rhombohedral CaFeTi(PO$_4$)$_3$ (space group R3c, rhombohedral)
functional: r2SCAN+U
G: 60.1 GPa
Young's modulus E: 157 GPa
Poisson ratio: 0.31
crystal density: 3.08 g/cc
hydrostatic bulk modulus: 135 GPa
universal elastic anisotropy index: 0.03

Sr2SnSb4 (space group P-4m2)
functional: r2SCAN+rVV10
4d-projected local density of states at the Fermi level per eV per strontium atom: 0.25
5s-projected local density of states at the Fermi level per eV per tin atom: 0.032
5p-projected local density of states at the Fermi level per eV per tin atom: 0.018
5s-projected local density of states at the Fermi level per eV per antimony atom: 0.016
5p-projected local density of states at the Fermi level per eV per antimony atom: 0.23

monoclinic Sr$_2$DyPuO$_6$ (space group P2$_1$/c, monoclinic)
functional: r2SCAN+U
formation energy: -3.4 eV atom⁻¹

Y3InN2 (space group P63/mmc)
functional: DFT-r2SCAN
Y 4d orbital occupancy per atom: 1.6
occupied Y 4d band center relative to the Fermi level: -2.74 eV
In 5s orbital occupancy per atom: 1.2
occupied In 5s band center relative to the Fermi level: -4.94 eV
In 5p orbital occupancy per atom: 2.2
occupied In 5p band center relative to the Fermi level: -1.64 eV

Rb2Pb3Cl8 (space group C2/m)
functional: r2SCAN+rVV10 shifted to the HSE06 gap
refractive index in the long-wavelength limit: 1.79
ε$_{inf}$: 3.21
real part of the complex refractive index at 589 nm: 1.84
birefringence in the long-wavelength limit: 0.023
birefringence at 589 nm: 0.027
Abbe's number: 24

cubic AlTa$_3$N$_4$ (space group Pm$\bar{3}$m, cubic)
functional: DFT-r2SCAN
formation energy: -0.9 eV atom⁻¹

monoclinic CdCN$_3$H$_6$I$_3$ (space group Cc, monoclinic)
functional: r2SCAN+rVV10
formation energy: -0.4 eV atom⁻¹

triclinic C$_{11}$H$_{17}$NO$_3$ (space group P1, triclinic)
functional: r2SCAN+rVV10
G: 6.3 GPa
Young's modulus E: 15.9 GPa
Poisson ratio: 0.27
crystal density: 1.32 g/cc
hydrostatic bulk modulus: 10.8 GPa
universal elastic anisotropy index: 3.6